Calculated properties

r2SCAN run on Mg₂OsH₆ (Fm3̄m), 189Os Mössbauer parameters finished: osmium isomer shift δ_IS (rel. to Ir-189 source) = -0.03 mm/s, quadrupolar coupling constant at the Os nucleus = 0.00 mm/s
r2SCAN run on LuZnSn₂ (P4/nmm) finished: avg. Bader vol. (Lu) = 16.2 Å^3, avg. Bader vol. (Zn) = 17.4 Å^3, avg. Bader vol. (Sn) = 27.7 Å^3
r2SCAN run on Mg₈Ga₂Ge (C2/m) finished: real relative permittivity (n² − k²) at 633 nm = -10, imaginary permittivity ε″ at 633 nm = 36
r2SCAN run on LaRhSn (C2/m) finished: D(E_F) = 0.33 per eV per atom
r2SCAN run on YScZn2 (P4/mmm) finished: shear modulus G = 43.9 GPa, modulus of elasticity = 110 GPa, lateral contraction ratio ν = 0.25, density = 5.37 g/cc, bulk modulus of elasticity = 73.8 GPa, universal anisotropic index = 0.72
r2SCAN run on VCoNi₂ (P4/mmm) finished: average volume per atom = 10.9 Å³/atom
r2SCAN run on Y₃Cu₂Ge₄ (C2/m) finished: electron occupation of the 4p subshell per germanium atom = 3.1, mean energy of the filled germanium 4p states measured from the Fermi level = -3.18 eV
r2SCAN+U run on Rb₇DyFe₆O₂(PO₄)₈ (P1̄) finished: DOS effective mass m_d* of the conduction band = 15 m_0, effective density of states in the conduction band at 300 K = 1.5e+21 cm⁻³, splitting between the lowest CB and the next like-spin CB = 0.00 eV, E_CBM(opposite spin) − E_CBM = 0.25 eV, density-of-states mass m_d* for holes = 10 m_0, 300 K effective density of valence-band states N_V = 8.2e+20 cm⁻³
r2SCAN run on MgAg₂Bi (P4/mmm) finished: avg. Bader vol. (Mg) = 6.6 Å^3, avg. Bader vol. (Ag) = 24.7 Å^3, avg. Bader vol. (Bi) = 29.1 Å^3
r2SCAN run on NbPt₂Cu (P4/mmm) finished: ε″ (interband, 3 eV) = 19, ε″ (interband, 5 eV) = 7.7
r2SCAN+rVV10 run on C₁₆H₃₆Ag₂N₈O₈ (P1̄) finished: calculated energy band gap = 3.77 eV
r2SCAN run on La₂Au₃Sb (Pmm2) finished: D(E_F) = 0.45 per eV per atom